Computed values

orthorhombic PtTe5 (Cmmm), (100) surface plane, 6.2 Å slab
functional: PBEsol
WF: 4.82 eV

orthorhombic Pd8Ga2Ge (Immm), (001) surface plane, 11.4 Å slab
functional: HSEsol
WF: 4.85 eV

tetragonal FeCo5Zn2 (I4/mmm), (100) surface plane, 3.9 Å slab
functional: r2SCAN
WF: 4.51 eV

orthorhombic Hf2WTiO8 (Imm2), (010) surface plane, 10.1 Å slab
functional: PBEsol
remark: doubtful
WF: 3.84 eV

orthorhombic YIr2B2 (Fddd), (010) surface plane, 6.9 Å slab
functional: HSE12
WF: 4.77 eV

tetragonal LaFeCN (P4/nmm), (100) surface plane, 9.0 Å slab
functional: WC
WF: 3.08 eV

CrIr2Rh (Ama2), (010) surface, 9.3 Å film
functional: PBEsol
WF: 5.18 eV

cubic PdAuIn2 (Fm-3m), (110) surface plane, 7.0 Å slab
functional: rev-vdW-DF2
WF: 4.68 eV

tetragonal FeCoPt (I4mm), (100) surface plane, 6.7 Å slab
functional: HSE06
WF: 4.25 eV

Ta3V2C5, (100) film, ~9 Å thick ({211} of the parent cubic lattice)
functional: v2-sregTM
WF: 4.24 eV

orthorhombic AuCu2Zn (Pmm2), (110) surface plane, 6.5 Å slab
functional: HSE12s
WF: 4.64 eV

Co3Zn2Ge2, (0001) film, around 13 Å in thickness, indices relative to the ordered structure's axes, outermost Zn exchanged for Cd
functional: HSE06
WF: 3.54 eV

tetragonal BaAu2InSn (I-4m2), (100) surface plane, 9.3 Å slab
functional: TM
WF: 3.75 eV

MgZrSb2 (P-3m1), (10-10) surface, 7.1 Å film
functional: PBEsol
WF: 4.62 eV

orthorhombic CrMoAs2 (Pmc2_1), (010) surface plane, 6.2 Å slab
functional: HSE06
WF: 3.14 eV

TaSn3S4Se4 (Pm), sheet, 3 layers
functional: HSE06+D3(BJ)
remark: doubtful
WF: 5.46 eV